First-principles data

Task: estimate the rSCAN result for Pt3PdSi4 [Pm].
Answer: density of states within about 0.2 eV of the Fermi level 0.229 states/eV per atom

Q: What does DFT (PBE) give for Cd7S3Se2Te2 [Imm2]?
A: The hole mass (harmonic mean over directions) is 0.158 m_e.

Task: estimate the DFT (PBE) result for NiFe2 [P-3m1] ((0001)-plane biaxial strain: +2%).
Answer: strain normal to the (0001) plane -1.214 %

Task: estimate the PBE+D3(BJ) result for TiS2 [P-3m1] (+2% biaxial strain in the (0001) plane).
Answer: mean Fermi velocity 2.903 10⁵ m/s, energy relative to the unstrained cell 6.798 meV/atom and mean in-plane stress, positive in tension 3.216 GPa

Q: What does MACE-MPA-0 (machine-learned potential) give for SnZnAc2 [Fm-3m] (+1% biaxial (001) strain at constant perpendicular cell length)?
A: The energy relative to the unstrained cell is 1.508 meV/atom and the mean in-plane stress, positive in tension is 0.714 GPa.

Task: estimate the DFT (PBE) result for MoWV2Nb2 [C2/m].
Answer: density 9.611 g/cm³, mean distance to the nearest neighbour 2.725 Å, lattice constant a 8.906 Å, lattice constant b 5.153 Å, lattice constant c 5.208 Å and β of the conventional cell 124.9 °

Task: estimate the DFT (PBE) result for MnTbBC [Pnma].
Answer: lattice constant a 5.291 Å, lattice constant b 3.658 Å and lattice constant c 10.05 Å

Task: estimate the GW (G₀W₀@PBE) result for β-CsCl (at 2 GPa).
Answer: computed band gap 7.61 eV
Measurements on CsCl (CsCl type, Pm-3m) at ambient pressure find a band gap of 8.3 eV (mostly low-temperature values).

Q: What does DFT (PBE) give for Zn7Se2Te5 [R3m] (-1.6% biaxial strain in the (0001) plane)?
A: The strain normal to the (0001) plane is 0.951 %.

Task: estimate the RPBE result for cubic perovskite VRbF3.
Answer: magnetic moment 0.00 μB per atom

Q: What does PET-OMat-S (machine-learned potential) give for ZnPdBe4 [F-43m] (remark: without LO-TO splitting)?
A: The highest zone-center phonon is 766 cm⁻¹.

Task: estimate the r²SCAN+rVV10 result for Cu2CdMgO4 [P4mm] (at 5 GPa).
Answer: volume 11.4 Å³ per atom